Computed values

Task: estimate the r²SCAN + SOC result for CB electrons in TiHfS4 [No. 12] (remark: The undoped crystal's own electrons and holes change the coefficient by 10 μV/K or more up to 10¹⁹ per cm³ at 600 K and up to 10²⁰ at 900 K, and the second set's often at heavier doping and lower temperature too. Those values, of which some even have their sign reversed, hang on the gap, and on giving electrons and holes the same relaxation time. r2SCAN usually makes a gap too narrow. HSE06 gives these bands a gap of 1.09 eV).
Answer: thermoelectric power at 300 K and a carrier density of 1e+18 cm⁻³ -562 μV/K, thermoelectric power at 300 K and a carrier density of 1e+19 cm⁻³ -368 μV/K, thermoelectric power at 300 K and a carrier density of 1e+20 cm⁻³ -200 μV/K and thermoelectric power at 300 K and a carrier density of 1e+21 cm⁻³ -80 μV/K

Q: What does HSE06 + SOC give for free holes in Sc2Ba3O5Se [No. 123]?
A: The thermoelectric power at 300 K and a carrier density of 1e+18 cm⁻³ is 526 μV/K, the thermoelectric power at 300 K and a carrier density of 1e+19 cm⁻³ is 328 μV/K, the thermoelectric power at 300 K and a carrier density of 1e+20 cm⁻³ is 139 μV/K and the thermoelectric power at 300 K and a carrier density of 1e+21 cm⁻³ is 56 μV/K.

Task: estimate the r²SCAN + SOC result for CB electrons in Cs2KRhC6N6 [No. 14] (remark: The electrons are so heavy that they may hop rather than move in bands, which the calculation assumes).
Answer: thermoelectric power at 300 K and a carrier density of 1e+18 cm⁻³ -752 μV/K, thermoelectric power at 300 K and a carrier density of 1e+19 cm⁻³ -554 μV/K, thermoelectric power at 300 K and a carrier density of 1e+20 cm⁻³ -355 μV/K and thermoelectric power at 300 K and a carrier density of 1e+21 cm⁻³ -150 μV/K

Task: estimate the r²SCAN + SOC result for free holes in α-sodium hydroxide.
Answer: thermoelectric power at 300 K and a carrier density of 1e+18 cm⁻³ 729 μV/K, thermoelectric power at 300 K and a carrier density of 1e+19 cm⁻³ 531 μV/K, thermoelectric power at 300 K and a carrier density of 1e+20 cm⁻³ 336 μV/K and thermoelectric power at 300 K and a carrier density of 1e+21 cm⁻³ 165 μV/K